HSE predicts that the Ca₃CrN₃(001) surface (space group Cmcm) (7.5 Å film) (remark: doubtful: it includes the strain energy of another functional's geometry) has a γ_surf of 0.9 J m-2. HSE predicts that neutral interstitial gallium (Gaᵢ) in ordered In₀.₁₂₅Ga₀.₇₅Al₀.₁₂₅N (space group F-43m) (32-atom cell) has a calculated widest gap in the density of states around EF of 1.273 eV and a calculated occupied-unoccupied gap of 0.000 eV. HSE predicts that the (010) surface of NaO (space group Immm) (12.1 Å film) has a mean nearest-neighbour distance of 1.894 angstrom, a separation of the film's two opposite outermost atomic planes of 10.91 angstrom and a smallest interatomic separation of 1.492 angstrom. GGA-PBEsol gives the CoMnS₃(010) surface (space group P2₁/m) (9.8 Å film) (remark: doubtful) a DOS within ~0.2 eV of EF of 0.597 states/eV per atom, a spin polarisation in the vicinity of the Fermi level of -7.93 % and a maximum local spin moment of 2.065 μB. OFR2 gives Ru₄Pt₂CoNiAl₈ (space group I4/mmm) a DOS within ~0.4 eV of EF of 0.357 states/eV per atom, a spin polarisation in the vicinity of the Fermi level of 2.29 % and a maximum local spin moment of 0.850 μB. WC predicts that La₂ZrRh₄Sb₃ (space group P-4m2) has a DOS within ~0.4 eV of EF of 0.745 states/eV per atom. r²SCAN gives a neutral lanthanum-on-aluminum antisite defect (La_{Al}) (site 2 of 5) in La₂AgAl₇ (space group P-4m2) (40-atom cell) a mean outward relaxation of the nearest neighbours around the defect of 0.201 angstrom and a max. displacement of host atoms of 0.205 angstrom. AM05 gives AgZnPO₄ (space group I-4) a calculated widest gap in the density of states around EF of 1.989 eV and a calculated occupied-unoccupied gap of 1.989 eV. GGA-PBEsol gives Sc2HfS4 (space group Cmmm) a DOS within ~0.4 eV of EF of 0.404 states/eV per atom. HSE gives the Co₃NiSiGe(100) surface (space group Pmn2₁) (3.7 Å film) a net magnetic moment μ of 0.9 μB per atom. BEEF-vdW gives ordered Hf₀.₅Zr₀.₅NbSe₃Te (space group Pm) a formation enthalpy of -0.9 eV/atom. r2SCAN+SOC gives the (110) surface of TaPd2Cu (space group P4/mmm) (6.0 Å film) (remark: doubtful) a DOS within ~0.2 eV of EF of 0.505 states/eV per atom. r²SCAN predicts that Na substituting for Sc (15-fold site) in Sc5Ge3 (space group P63/mcm) (1 in 20) has a unit-cell edge length a of 7.932 angstrom, a unit cell dimension c of 5.961 angstrom, a mean distance between the dopant and its 15 nearest neighbours of 3.305 angstrom and a volumetric strain based on volume per atom of 0.925 %. r²SCAN predicts that a neutral vacancy on the aluminum sublattice (V_{Al}) (5-fold site) in ordered CaAu₂In₀.₅Al₁.₅ (space group P-4m2) (30-atom cell) has a mean outward relaxation of the nearest neighbours around the defect of -0.155 angstrom and a max. displacement of host atoms of 0.226 angstrom. HSE predicts that the (100) surface of Rb2MnHgCl6 (space group Fm-3m) (10.8 Å film) (remark: not the ground state) has a net magnetic moment μ of 0.5 μB per atom. GGA-PBEsol predicts that a (110)-oriented film of NaBa₂RuO₆ (about 12 Å thick, with C for the outermost O) has a workfunction of 4.8 eV. MACE-MPA-0 (machine-learned potential) gives LuAgSn (space group P63mc) a formation enthalpy of -0.5 eV/atom. r2SCAN+rVV10 predicts that the RuNi₄Al₅(100) surface (space group C2/m) (11.8 Å film) (remark: doubtful: it includes the strain energy of another functional's geometry) has a γ_surf of 2.3 J m-2. GGA-PBEsol gives a neutral Al-on-Ga antisite (site 3 of 3) in Ga3Al2BAs6 (space group P3m1) (48-atom cell) a calculated occupied-unoccupied gap of 0.063 eV. GGA-PBEsol gives platinum-site antimony (Sb_{Pt}) (site 1 of 2) in D0c Pt₃Al (1 in 24) a ΔE_sub of 0.4 eV. rev-vdW-DF2 gives a (001)-oriented film of BaCuSe₂ (about 9 Å thick (on the ordered crystal's own axes), with S for the outermost Se) a DOS within ~0.2 eV of EF of 0.259 states/eV per atom. r²SCAN predicts that Mg6Cd2Zn4Te3S9 (space group Pm) has an electron effective mass of 0.21 m₀. MS-B86bl gives the (110) surface of CaLa (space group P4/nmm) (10.5 Å film) a workfunction of 2.6 eV. HISS gives a two-dimensional crystal of AgC₄N₃ (space group Ima2) (1 layer) a calculated energy gap of 5.3 eV. HSE gives CsK₂HSe₂O₈ (space group Cm) an average volume per atom of 18 Å³ per atom. HSE predicts that CsHg2GaTe4 (space group I222) has an electron effective mass of 0.25 m₀. HSE gives Cu₇In (space group Fm-3m) a DOS within ~0.4 eV of EF of 0.185 states/eV per atom. r²SCAN gives lead-site gallium (Ga_{Pb}) in CsAgPbF₆ (space group P312) (16.7% Ga) a total spin moment per cell of 1 μB and a maximum local spin moment of 0.211 μB. PET-OMat-S (machine-learned potential) predicts that Fe3Co3Ni (space group I4mm) has a C44 of 79.04 GPa, a νH of 0.357, a longitudinal sound velocity vl (polycrystalline) of 5.268 km s⁻¹, a transverse acoustic velocity vT in polycrystalline form of 2.483 km s⁻¹ and a Debye temperature derived from elastic moduli of 371.6 K. r²SCAN gives Ta₄CuGa (space group I422) a DOS within ~0.4 eV of EF of 0.649 states/eV per atom. SevenNet-0 (machine-learned potential) predicts that YbPdPt4 (space group Cmmm) has a bulk modulus B0 of 153 GPa. PBEsol+DMFT gives Co₂AgCu (space group I4/mmm) a largest local d moment surviving at long times in the paramagnet of 1.422 μB and a largest instantaneous d-shell magnetic moment of 1.776 μB.